r²SCAN+rVV10 predicts that the reaction B(CH3)3(g) → B(CH3)2* + CH3* (dissociative adsorption; B(CH3)2 goes to the Ge rest atom and CH3 to the Ge adatom) at an adatom and the nearest rest atom (bare Ge and bare Ge) on clean germanium (111) surface with a 2×2 array of adatoms (surface cell area 1.66 nm²) has a B-Ge bond length of the newly formed bond in the product of 2.08 Å and a C-Ge bond length of the newly formed bond in the product of 1.97 Å.